At the optB88-vdW level, the (11-20) surface plane of H-phase Ti2AlC (7.6 Å film) shows a D(E) averaged from about 0.2 eV below to about 0.2 eV above E_F of 0.789 states/eV per atom. According to GGA-PBE, a (100)-oriented film of calcium diazenide (about 9 Å thick, with Ba for the outermost Ca) has a D(E) averaged from about 0.2 eV below to about 0.2 eV above E_F of 0.619 states/eV per atom. At the GGA-PBE level, a (11-20)-oriented film of bismuth (about 12 Å thick) (remark: doubtful) shows a D(E) averaged from about 0.2 eV below to about 0.2 eV above E_F of 0.125 states/eV per atom. According to GGA-PBEsol, tetragonal lithium iron arsenide (space group P4/nmm, #129) has a D(E) averaged from about 0.2 eV below to about 0.2 eV above E_F of 0.611 states/eV per atom, a spin polarisation in the vicinity of the Fermi level of -45.95 % and a maximum local spin moment of 0.398 μB. According to r2SCAN+SOC, the (10-10) surface plane of hexagonal ThRhAl (space group P-62m, #189) (12.3 Å film) has a D(E) averaged from about 0.2 eV below to about 0.2 eV above E_F of 0.655 states/eV per atom. At the BLYP level, tetragonal zirconium trialuminide shows a D(E) averaged from about 0.2 eV below to about 0.2 eV above E_F of 0.261 states/eV per atom. At the GGA-PBEsol level, the (10-10) surface of PdNiSi (space group P-62m) (21.1 Å film) shows a D(E) averaged from about 0.2 eV below to about 0.2 eV above E_F of 0.280 states/eV per atom. According to rev-vdW-DF2, the (0 0 1) surface plane of delta′-dititanium nitride (4.4 Å film) has a D(E) averaged from about 0.2 eV below to about 0.2 eV above E_F of 0.558 states/eV per atom. According to LDA (VWN), the (11-20) surface plane of rhombohedral TlIn (space group R-3m, #166) (7.0 Å film) has a D(E) averaged from about 0.2 eV below to about 0.2 eV above E_F of 0.514 states/eV per atom. At the GGA-PBEsol level, the (1 1 0) surface plane of tetragonal HfTiRuCu (space group P4mm, #99) (8.8 Å film) shows a D(E) averaged from about 0.2 eV below to about 0.2 eV above E_F of 0.890 states/eV per atom. According to GGA-PBEsol, the (110) surface of TaW (space group Cmme) (7.9 Å film) has a D(E) averaged from about 0.2 eV below to about 0.2 eV above E_F of 0.954 states/eV per atom. At the GGA-PBE level, the (0 0 1) surface plane of ε-iron monosilicide (space group P2_13, #198) (11.2 Å film) (remark: doubtful: the average over energy may be far from the value at the Fermi level itself, and can even change the other way) shows a D(E) averaged from about 0.2 eV below to about 0.2 eV above E_F of 1.157 states/eV per atom. At the GGA-PBE level, the (110) surface of CuSnP2 (space group I-42d) (5.9 Å film) shows a D(E) averaged from about 0.2 eV below to about 0.2 eV above E_F of 0.460 states/eV per atom. At the GGA-PBE level, a (010) film of TiAl2 (about 12 Å thick) shows a D(E) averaged from about 0.2 eV below to about 0.2 eV above E_F of 0.463 states/eV per atom. At the GGA-PBE level, the (010) surface of Hf4ZnSn (space group C2/m) (7.3 Å film) shows a D(E) averaged from about 0.2 eV below to about 0.2 eV above E_F of 0.903 states/eV per atom. At the LDA level, a (0001)-oriented film of ruthenium (about 13 Å thick, with Pd for the outermost Ru) shows a D(E) averaged from about 0.2 eV below to about 0.2 eV above E_F of 1.039 states/eV per atom. According to GGA-PBEsol, the (1 0 0) surface plane of monoclinic ordered Hf0.8Zr0.2C (space group C2/m, #12) (9.4 Å film) has a D(E) averaged from about 0.2 eV below to about 0.2 eV above E_F of 0.510 states/eV per atom. According to r²SCAN, CsCl-type cobalt aluminide has a D(E) averaged from about 0.2 eV below to about 0.2 eV above E_F of 0.353 states/eV per atom and an average electron speed at the Fermi level of 2.945 10⁵ m/s. At the GGA-PBEsol level, orthorhombic TiVGe4 (space group F222, #22) shows a D(E) averaged from about 0.2 eV below to about 0.2 eV above E_F of 0.444 states/eV per atom. At the GGA-PBEsol level, the (010) surface of CoNiGe2 (space group Pmn21) (10.5 Å film) shows a D(E) averaged from about 0.2 eV below to about 0.2 eV above E_F of 0.801 states/eV per atom. According to GGA-PBEsol, the (11-20) surface plane of trigonal InBP2 (space group P3m1, #156) (5.5 Å film) has a D(E) averaged from about 0.2 eV below to about 0.2 eV above E_F of 0.330 states/eV per atom. According to GGA-PBE, the (10-10) surface plane of trigonal ZrTa2C3 (space group P-3m1, #164) (5.6 Å film) has a D(E) averaged from about 0.2 eV below to about 0.2 eV above E_F of 0.543 states/eV per atom. According to GGA-PBE, the (10-10) surface plane of rhombohedral MgAl (space group R-3m, #166) (8.8 Å film) has a D(E) averaged from about 0.2 eV below to about 0.2 eV above E_F of 0.441 states/eV per atom. At the WC level, the (001) surface of Co (space group Fm-3m) (3.5 Å film) shows a D(E) averaged from about 0.2 eV below to about 0.2 eV above E_F of 1.241 states/eV per atom, a spin polarisation in the vicinity of the Fermi level of -73.94 % and a maximum local spin moment of 1.802 μB. At the PBE+rVV10L level, trigonal SrGa2H2 (space group P-3m1, #164) shows a D(E) averaged from about 0.2 eV below to about 0.2 eV above E_F of 0.052 states/eV per atom. At the r²SCAN level, a sheet of NbCoTe2 (space group P21/c) (1 layer) shows a D(E) averaged from about 0.2 eV below to about 0.2 eV above E_F of 0.697 states/eV per atom. According to GGA-PBE, hexagonal tantalum disilicide has a D(E) averaged from about 0.2 eV below to about 0.2 eV above E_F of 0.361 states/eV per atom. At the vdW-DF-C09 level, trigonal Ge2Al2S5 (space group P-3m1, #164) (remark: doubtful) shows a D(E) averaged from about 0.2 eV below to about 0.2 eV above E_F of 0.041 states/eV per atom. According to GGA-PBEsol, Heusler LiIrGa2 has a D(E) averaged from about 0.2 eV below to about 0.2 eV above E_F of 0.385 states/eV per atom and an average electron speed at the Fermi level of 8.174 10⁵ m/s. According to GGA-PBE, tetragonal WMoN (space group I4_1md, #109) has a D(E) averaged from about 0.2 eV below to about 0.2 eV above E_F of 0.657 states/eV per atom. According to GGA-PBEsol, the (1 1 0) surface plane of monoclinic SrHf5 (space group P2/m, #10) (8.3 Å film) has a D(E) averaged from about 0.2 eV below to about 0.2 eV above E_F of 1.372 states/eV per atom. According to PW91, the (0001) surface plane of dhcp aluminum (4.7 Å film) (remark: doubtful) has a D(E) averaged from about 0.2 eV below to about 0.2 eV above E_F of 0.608 states/eV per atom.